First-principles data

According to HSE06-D3(BJ)//r²SCAN+rVV10, the etch step (*Ge)2(*GeH)GeH + H2O(g) + H2O(g) → (*Ge)2(*GeH)Ge(OH) + H2(g) + H2O(g) (H2O replacing H, with a second H2O as the proton's relay) on (2×1)-reconstructed Ge(100) surface with each dimer atom capped by a single H (1.28 nm² surface cell) (remark: not checked against measurements) has an E(slab with both reactants co-adsorbed) − E(slab) − ΣE(isolated molecules) of -0.60 eV, a reaction energy ΔE_r (free reactants → free products) of 0.12 eV, an energy of reaction from infinitely separated reactants to surface-bound products prior to desorption of -0.44 eV and an energy to remove the two co-adsorbed product molecules to the gas phase of 0.56 eV. At the HSE06-D3(BJ)//r²SCAN+rVV10 level, the etch step (*O)2Si(OH)2 + HF(g) + H2O(g) → (*O)SiF(OH)2 + *OH + H2O(g) (HF breaking the Si-O back bond, with H2O as the proton's relay) on α-quartz SiO₂(0001) with 9.7 OH per nm², all in geminal Si(OH)2 pairs (1.44 nm² surface cell) (remark: not checked against measurements) shows an initial-state coadsorption energy E_coads for both molecules (negative values indicate binding) of -1.01 eV, a reaction energy ΔE = E(separated products) − E(separated reactants) of 0.59 eV, an energy of the separated products relative to the separated reactants, at the most favourable site found of -0.14 eV and an energy change from the separated reactants to the products as adsorbed, desorption not included of -0.02 eV. At the HSE06-D3(BJ)//r²SCAN+rVV10 level, the etch step (*Si)3SiH + HF(g) + H2O(g) → (*Si)3SiF + H2(g) + H2O(g) (HF replacing H, with H2O as the proton's relay) on Si(111) capped by a monolayer of H, one on each topmost Si (1.15 nm² surface cell) (remark: not checked against measurements) shows an initial-state coadsorption energy E_coads for both molecules (negative values indicate binding) of -0.63 eV, a reaction energy ΔE = E(separated products) − E(separated reactants) of -0.84 eV, an energy change from the separated reactants to the products as adsorbed, desorption not included of -1.12 eV and a co-desorption energy of the two gaseous products of 0.28 eV. According to r²SCAN+rVV10, the etch step *Hf + *OH + HF(g) + NH3(g) → *Hf-F + H2O(g) + NH3(g) (HF turning OH into H2O, with NH3 as the proton's relay) on aminated monoclinic HfO₂(001) with bridging NH₂ and OH densities of 3.8 and 3.8 nm⁻² (1.06 nm² surface cell) (remark: not checked against measurements; the surface is metastable, as it has a lower form) has an initial-state coadsorption energy E_coads for both molecules (negative values indicate binding) of -1.84 eV. According to HSE06-D3(BJ)//r²SCAN+rVV10 with a CCSD(T) cluster correction, the etch step (*N)2(*NH)Si(CH3) + HF(g) + H2O(g) → (*N)2(*NH)SiF + CH4(g) + H2O(g) (HF replacing CH3, with H2O as the proton's relay) on NH₂/NH-terminated β-Si₃N₄(0001) (6.0 NH₂/nm², 6.0 NH/nm²) (1.50 nm² surface cell) (remark: not checked against measurements) has an E(slab with both reactants co-adsorbed) − E(slab) − ΣE(isolated molecules) of -1.15 eV, a reaction energy ΔE_r (free reactants → free products) of -1.76 eV, an energy of reaction from infinitely separated reactants to surface-bound products prior to desorption of -2.17 eV and an energy to remove the two co-adsorbed product molecules to the gas phase of 0.42 eV. At the rev-vdW-DF2//r²SCAN+rVV10 level, the etch step *TiF2 + *O + HF(g) + HF(g) → *TiF2-F + *O-H + HF(g) (HF splitting its H-F bond over TiF2 and O, with a second HF as the proton's relay) on fluorinated (110) surface of rutile TiO₂ carrying 5.2 F/nm² in terminal positions and 5.2 F/nm² in bridging positions (before the step, one Ti at the site has bonded neighbors O at 1.86, 1.90, 1.90, 2.02 Å and F at 1.97, 1.97 Å, simulation cell area 1.15 nm²) (remark: not checked against measurements; sensitive to the slab's thickness; the surface is metastable, as it has a lower form) shows an initial-state coadsorption energy E_coads for both molecules (negative values indicate binding) of -0.54 eV, a reaction energy ΔE = E(separated products) − E(separated reactants) of 0.61 eV and an energy change from the separated reactants to the products as adsorbed, desorption not included of 0.32 eV. At the r²SCAN+rVV10 level, the etch step (*Si)2SiF2 + HF(g) + H2O(g) → (*Si)SiF3 + *SiH + H2O(g) (HF breaking the Si-Si back bond, with H2O as the proton's relay; once the site has reacted with 1 HF) on (100)-oriented Si₀.₅Ge₀.₅ with a 2×1 surface whose dimer atoms each carry one H (reactant geometry at Si: r(Si–F) = 1.60, 1.61 Å and r(Si–Si) = 2.34, 2.35 Å, scissile bond 2.35 Å, A_cell = 1.22 nm²) (remark: not checked against measurements; one random arrangement of the alloy) shows an E(slab with both reactants co-adsorbed) − E(slab) − ΣE(isolated molecules) of -0.90 eV, a reaction energy ΔE_r (free reactants → free products) of -1.30 eV, an energy of reaction from infinitely separated reactants to surface-bound products prior to desorption of -1.46 eV and a desorption energy of the gas-phase product of 0.16 eV. At the RPBE//r²SCAN+rVV10 level, the etch step *Al + *NH2 + HF(g) + H2O(g) → *Al-F + H2O(g) + NH3(g) (HF turning NH2 into NH3, with H2O as the proton's relay) on AlN(0001), with NH2 on three in four of the top Al atoms and NH3 on the rest (1.00 nm² cell) (remark: not checked against measurements; the polar slab has an unscreened field) shows an E(slab with both reactants co-adsorbed) − E(slab) − ΣE(isolated molecules) of -0.48 eV, a reaction energy ΔE_r (free reactants → free products) of -1.95 eV and an energy of reaction from infinitely separated reactants to surface-bound products prior to desorption of 1.34 eV.